compound	symmetry	case	functional	remark	result	observed
monoclinic GeSnSi2O8	P2/m	-	GW (G0W0@PBE)	-	calculated bandgap 4.70 eV	-
1T-PtTe2	-	point defect Bi(Te), on 1 of 18 sublattice sites	PET-MAD-S 1.6 (machine-learned potential)	doubtful: it includes the strain energy of another functional's geometry	substitution energy 0.00 eV	-
tetragonal Si2GeC	P-4m2	-	GFN1-xTB (tight binding)	-	electronic density of states near the Fermi level (within about 0.4 eV) 0.113 states/eV per atom; Voigt–Reuss–Hill shear modulus 65.95 GPa; Hill-averaged Young's modulus 168.3 GPa; VRH Poisson's ratio 0.276; longitudinal sound speed in the polycrystalline material 7.713 km s⁻¹; S-wave velocity of the polycrystalline material 4.289 km s⁻¹	-
orthorhombic FeAs2	Pnnm	neutral point defect V(Fe), supercell size: 24 atoms, chemical potential limit: As-rich	PBE	-	energy of formation 1.36 eV	-
Ag	R-3m	(10-11) surface, 4.9 Å film	PBEsol	-	vacuum work function 4.64 eV	Ag (fcc, Fm-3m): work function 4.26 eV
CuBiS2	Pnma	(010) surface, 9.7 Å film	PBEsol	-	ionization potential 4.80 eV	-
kyanite (Al2SiO5)	P-1	neutral point defect V(Si) (site 1 of 2), calculated in a cell of 32 atoms	vdW-DF	-	net spin magnetization integrated over the cell 4 Bohr magnetons; highest spin moment of any atom 0.904 Bohr magnetons	-
orthorhombic Sn2GeSiO8	Cmmm	point defect Ga(Sn), on 1 of 4 sublattice sites	revTPSS	-	calculated largest eigenvalue gap in the neighborhood of the Fermi level 1.585 eV; calculated energy of the lowest unoccupied state relative to the highest occupied state 0.000 eV	-